DFT results

Q: What does DFT-PBEsol give for ReMn2Ga in Fm-3m (remark: without LO-TO splitting)?
A: The ω_max(Γ) is 314 cm⁻¹.

Task: estimate the DFT (LDA) result for monoclinic BiSbP2Te6 in Cm, no. 8 ((100) plane strained biaxially by -4.5%).
Answer: computed band gap 0.00 eV

Task: estimate the DFT-r2SCAN result for Mg3Cd2ZnS6 in P3m1.
Answer: Θ_D (elastic) 291.4 K

Task: estimate the GW (G0W0@r2SCAN) result for orthorhombic osmium(IV) chloride (OsCl4) in Cmmm, no. 65 ((001) plane strained biaxially by +2%).
Answer: computed band gap 2.41 eV

Q: What does DFT-HSE06 give for KSeO4 in P-1?
A: The longest O–X distance (X = first-shell neighbor) is 1.615 Å.

Q: What does DFT-PBEsol give for tetragonal CaPt2GaPb in P4/nmm, no. 129 (-2.4% biaxial strain in (001), no Poisson relaxation) (remark: doubtful)?
A: The E_strain is 15.66 meV/atom.

Q: What does DFT-PBEsol give for tetragonal MnRu4Pb3 in I4/mmm, no. 139 ((001) plane strained biaxially by +1.6%)?
A: The volume is 16.8 A^3/atom.

Q: What does DFT-r2SCAN give for orthorhombic Sc2TaCo in Imm2, no. 44 (+2% biaxial strain in (010), no Poisson relaxation)?
A: The mean nearest-neighbour distance is 2.629 Å, the minimum distance from Co to its nearest neighbors is 2.438 Å and the longest Co–X distance (X = first-shell neighbor) is 2.886 Å.

Task: estimate the DFT (LDA) result for rhombohedral Sn2HfGeO6 in R3, no. 146.
Answer: computed min. direct gap 2.489 eV

Task: estimate the DFT-r2SCAN result for W2GeSn3 in Cm.
Answer: volume 18.4 A^3/atom

Q: What does DFT-HSE06 give for rhombohedral Sr4Se3 in R-3m, no. 166?
A: The bulk elastic modulus is 33 GPa.

Task: estimate the DFT-r2SCAN result for TiVRh in P2/c (at 10 GPa).
Answer: longest Ti–X distance (X = first-shell neighbor) 3.174 Å and relative volume variation -4.787 %

Task: estimate the MACE-MPA-0 (machine-learned potential) result for monoclinic V3Ni2 in C2/c, no. 15.
Answer: largest normal-mode wavenumber at the simulation cell's Brillouin-zone center 209.1 cm⁻¹

Task: estimate the DFT-PBEsol result for Pd2AgGe in P4/mmm.
Answer: density of states within about 0.2 eV of the Fermi energy 0.576 states/eV per atom, ⟨v_F⟩ 4.892 10⁵ m/s, VRH shear modulus G 40.31 GPa, polycrystalline Young's modulus (Hill) 111.7 GPa, C11 204.1 GPa and C12 125.8 GPa

Q: What does HSE06+BSE give for XeC2O4F2 in C2/m (-1.5% biaxial strain in the (100) plane)?
A: The E_b (lowest direct exciton) is 3.980 eV.

Task: estimate the DFT-HSE06 result for MgSe2 in Pnnm.
Answer: volume 23.1 A^3/atom